Calculated properties

We ran DFT-r2SCAN on C at a vacancy trap on the Al sublattice of TiAlN₂ in I4₁/amd, No. 141 (1-fold N-coordinated C, matrix N moved away from the lattice positions) (remark: not checked against measurements; a site further from the vacancy may bind it more; the lone vacancy reconstructs, with one Ti atom moved from its own site to a site of Al) and found that its binding energy of interstitial C to the vacancy (positive if they attract, without zero-point energy) is -0.05 eV and its binding energy of interstitial C to the vacancy (positive if they attract, with zero-point energy) is -0.04 eV.

We ran r²SCAN+rVV10 on rescaled r²SCAN geometries on C at a vacancy trap on the Ru sublattice of RuTi in Pm-3m, No. 221 (C coordination: 1 Ru + 4 Ti) (remark: not checked against measurements) and found that its binding energy of interstitial C to the vacancy (positive if they attract, without zero-point energy) is 1.06 eV and its binding energy of interstitial C to the vacancy (positive if they attract, with zero-point energy from r2SCAN) is 1.06 eV.